DFT results

Q: What does HSE06 give for a defect pair of the O vacancy and substitutional N on the O site in corundum (alumina) (charge +2, spin 1/2, about C1 symmetry)?
A: The total net spin on aluminum atoms is 0.02 electrons, the total net spin on nitrogen atoms is 0.82 electrons and the total net spin on oxygen atoms is 0.16 electrons.